Simulation summary

We ran optB88-vdW//rev-vdW-DF2 on the bond scission of adsorbed PFO that gives PF* and O* on ruthenium (0001) (remark: the same calculation in rev-vdW-DF2 missed its lab check) and found that its activation barrier from the adsorbed reactant is 1.00 eV.

We ran optB88-vdW//rev-vdW-DF2 on HCO(ads) → CH(ads) + O(ads) on Si-terminated RhSi(011) (MnP type, axes b < a < c) (remark: the same calculation in rev-vdW-DF2 missed its lab check) and found that its activation barrier from the adsorbed reactant is 1.17 eV.

We ran optB88-vdW//rev-vdW-DF2 on the reaction Ir(hfac)(CO)2* → Ir(CF3C(O)CC(CF3)O)(CO)2* + H* on Ir(111) (hfac: hexafluoroacetylacetonate) (remark: the same calculation in rev-vdW-DF2 missed its lab check) and found that its activation barrier from the adsorbed reactant is 1.18 eV and its energy of the transition state relative to the gas-phase reactant is -1.66 eV.

When the reaction CHOH* → COH* + H* on Si-terminated tetragonal MoSi2(112) is calculated with RPBE//rev-vdW-DF2 (remark: the surface itself rearranges), the activation barrier from the adsorbed reactant is 1.15 eV.

We ran rev-vdW-DF2 on hfac ligand loss from Rh(hfac)(CO)₂* to give Rh(CO)₂* and hfac* on Rh(111) (hfac: hexafluoroacetylacetonate) (remark: this method missed its lab check) and found that its activation barrier from the adsorbed reactant is 0.87 eV and its energy of the transition state relative to the gas-phase reactant is -2.52 eV.

When the reaction CH3N(CH)CH3* → N(CH3)2* + CH* on Al/Ni-terminated NiAl(110) is calculated with optB88-vdW//rev-vdW-DF2 (remark: the same calculation in rev-vdW-DF2 missed its lab check), the activation barrier from the adsorbed reactant is 0.91 eV.

We ran RPBE//rev-vdW-DF2 on the bond scission of adsorbed CH₂C(CH₂)OH that gives CH₂C(CH)OH* and H* on nickel (111) and found that its activation barrier from the adsorbed reactant is 0.57 eV.

When SiH₂CH₃(a) → CH₃(a) + SiH₂(a), CoSi(100), Co/Si termination is calculated with r2SCAN+rVV10//rev-vdW-DF2 (remark: the same calculation in rev-vdW-DF2 missed its lab check; the slab's lower magnetic state isn't used), the activation barrier from the adsorbed reactant is 0.82 eV.